Simulation summary

Task: estimate the r²SCAN+SOC result for Ti6SnGeN2 (Amm2) (1 + 1 superlattice).
Answer: density of states within about 0.4 eV of the Fermi level 0.587 states/eV per atom

Q: What does vdW-DF2 give for Cu2 Pd1 Ta1 (Pmmn)?
A: The density of states within about 0.4 eV of the Fermi level is 0.495 states/eV per atom.

Q: What does GGA-PBEsol give for RhAuCd2In2 (P4/mmm) (2 + 2 superlattice)?
A: The density of states within about 0.4 eV of the Fermi level is 0.451 states/eV per atom, the shear modulus (Hill average) is 17.22 GPa, the Young's modulus (Hill average) is 48.45 GPa, the elastic constant C11 is 109.6 GPa, the elastic constant C12 is 77.70 GPa and the elastic constant C13 is 74.77 GPa.

Task: estimate the GGA-PBEsol result for V2Co3Rh3 (R-3m) (1 + 1 superlattice).
Answer: density of states within about 0.4 eV of the Fermi level 0.921 states/eV per atom

Task: estimate the sX-LDA result for Al1 Si1 Ta1 (Pmn2<sub>1</sub>) (superlattice with 2/2 periodicity).
Answer: density of states within about 0.4 eV of the Fermi level 0.282 states/eV per atom

Task: estimate the GGA-PBEsol result for Pt4 Ti1 (R-3m).
Answer: density of states within about 0.4 eV of the Fermi level 1.024 states/eV per atom

Q: What does SCAN+rVV10 give for Cr1 Rh3 Zn2 (P4/mmm)?
A: The density of states within about 0.4 eV of the Fermi level is 0.573 states/eV per atom, the spin polarisation near the Fermi level is 39.38 % and the largest spin moment on one atom is 2.572 μB.

Task: estimate the WC result for Pt2 Sc3 (P-3m1).
Answer: density of states within about 0.4 eV of the Fermi level 0.608 states/eV per atom

Task: estimate the SCAN result for A15 Ta<sub>3</sub>Au.
Answer: density of states within about 0.4 eV of the Fermi level 1.091 states/eV per atom

Task: estimate the LDA result for Te4 V1 Zr1 (P-3m1) (superlattice with 1/1 periodicity).
Answer: density of states within about 0.4 eV of the Fermi level 0.669 states/eV per atom, spin polarisation near the Fermi level 46.52 % and largest spin moment on one atom 1.270 μB

Q: What does r²SCAN give for In2BPBi2 (I-4m2)?
A: The density of states within about 0.4 eV of the Fermi level is 0.211 states/eV per atom.

Q: What does GGA-PBEsol give for MgLa2N2 (I4/mmm)?
A: The density of states within about 0.4 eV of the Fermi level is 0.371 states/eV per atom.